Computed values

- NF3 adsorbed on Si(111), with one CH3 on each top Si atom, coverage 0.87 per nm², intact: ωB97M-V//r2SCAN+rVV10 (remark: not checked against measurements) adsorption energy (negative if bound) -0.14 eV
- Al3Sc (scandium trialuminide) [Pm-3m, No. 221], L12 phase, under P = 4 GPa, tensile loading along [111], remaining stress components relaxed, stress and strain referred to the hydrostatically compressed state: RPBE σ_true at 15% tensile strain 16.4 GPa
- rock salt Al0.75Sc0.25N with P on 2.08% of the anion sites, zero pressure, one Al36Sc12PN47 SQS: DFT (r2SCAN) (remark: the same calculation in HSE06 missed its lab check) theoretical E_gap (counting any defect levels) 1.97 eV
- H2* → 2 H* on the (111) facet of NiSi2, Si-terminated and precovered with 15.6 Si per nm², cell cross-section 1.15 nm^2: harmonic transition-state theory on rev-vdW-DF2 (remark: this method missed its lab check on clean surfaces' barriers) log10 of the forward rate constant in s⁻¹ at 200 °C -0.2, log10 of the forward rate constant in s⁻¹ at 300 °C 1.4, log10 of the forward rate constant in s⁻¹ at 400 °C 2.5, base-10 logarithm of the per-site reverse rate constant in s⁻¹ at 300 °C and unit coverages 3.2, log10 of the reaction probability per gas-surface collision at 300 °C -9.6
- WSe2 multilayer of 6 layers stacked AbA/CaC/BcB/CaC/AbA/BcB from the bottom up, stacking sequence read from the bottom up, capital letters denote anions: r2SCAN+rVV10 (remark: not checked against measurements) layer-resolved CBM weight (layer 5, numbered bottom to top) 9 %, layer-resolved CBM weight (layer 6, numbered bottom to top) 2 %
- gas-phase dissociation MnCp(CO)2(PH3) → Mn(CO)2(PH3) + Cp: ωB97M-V//ωB97X-D3(BJ) (remark: not checked against measurements; the double hybrid and the other functionals disagree) bond dissociation energy D_0 4.44 eV
- ligand redistribution GeH4(g) + TiCl4(g) → GeH3Cl(g) + TiHCl3(g): transition-state theory with Eckart tunneling on CCSD(T)//ωB97X-D3(BJ) (remark: not checked against measurements; its basis overbinds saddles with such heavy atoms, so the barrier is probably too low) base-10 logarithm of the limiting high-pressure rate constant k_∞ in cm³ molecule⁻¹ s⁻¹ at 100 °C -33.7, base-10 logarithm of the limiting high-pressure rate constant k_∞ in cm³ molecule⁻¹ s⁻¹ at 200 °C -29.2, base-10 logarithm of the limiting high-pressure rate constant k_∞ in cm³ molecule⁻¹ s⁻¹ at 300 °C -26.3, base-10 logarithm of the limiting high-pressure rate constant k_∞ in cm³ molecule⁻¹ s⁻¹ at 400 °C -24.2
- added Co atom in a-GeSe, charge state 0, averaged over cells: PBEsol on r2SCAN geometries (remark: not checked against measurements; a learned potential made the glass; an electronic state is unsure; a lower path may be missing) E_m (10 Å, from lowest-energy site) 1.69 eV
- reaction NiCp(NO)* → Ni(Cp)* + NO* on Ni/Si-terminated NiSi(111) precovered with 1.9 (Cp) per nm², cell cross-section 1.54 nm^2: harmonic transition-state theory on RPBE//rev-vdW-DF2 (remark: may be too fast, as any rise to the separated fragments isn't counted) log10 of the forward rate constant in s⁻¹ at 200 °C 9.4, log10 of the forward rate constant in s⁻¹ at 300 °C 10.0, log10 of the forward rate constant in s⁻¹ at 400 °C 10.4, log10(reaction probability per collision from the gas) at 300 °C, site blocking by the layer ignored 0.0
- amorphous indium-zinc oxide (1:5 In:Zn), O atom (neighbours Zn at 2.02 Å (which has 5 O), Zn at 2.05 Å (5 O), In at 2.20 Å (6 O), In at 2.26 Å (5 O)), defect-free, melt-quenched sample 2, broadened by 1 eV, energy scale aligned to the experimental peak of ZnO: r2SCAN with half a core hole (remark: such values missed their lab check; a learned potential made the glass) leading-edge position of the O K-edge XAS at σ_abs = 0.25 Mb 531.11 eV, absorption-weighted mean photon energy ⟨E⟩ at the O K edge from 528 to 548 eV 538.51 eV, O K-edge XAS peak position (1st of 2 peaks) 534.2 eV, O K-edge XAS peak position (peak 2 of 2) 539.2 eV
- interstitial O near the interface of Al2O3 on cation-terminated In0.5Ga0.5As(001), 0.8 Å into the In0.5Ga0.5As from interface 2, the lower cation-terminated (001) face of In0.5Ga0.5As against Al2O3, bonded to 1 As + 1 In at charge 0, bonded to 1 Ga + 2 In at charge -2: TASK (remark: one site in one model; the same calculation in HSE06 missed its lab check) U_eff = E(q+1) + E(q−1) − 2E(q) at q = -1 -1.82 eV
- amorphous gallium-zinc oxide (1:1 Ga:Zn), O atom (bonded to 3 Ga; 2.77 Å from the defect) at an O vacancy holding two H (charge +2; as one H on metal and a hydroxyl; the missing O was bonded to 2 Ga and 1 Zn; nearest metals Ga at 1.9 Å, Ga at 1.9 Å, Ga at 3.5 Å, Zn at 3.8 Å and Ga at 3.8 Å): DFT (r2SCAN) (remark: not checked against measurements; a learned potential made the glass; includes a lasting rearrangement of the glass; without the cell's charged background, about 0.2 eV higher per unit of positive charge; with the core hole its sign may differ) initial-state O 1s core-level binding energy shift relative to the O average in the defect-free film 0.22 eV, initial-state ΔBE(O 1s) vs. the same atom without the defect 0.17 eV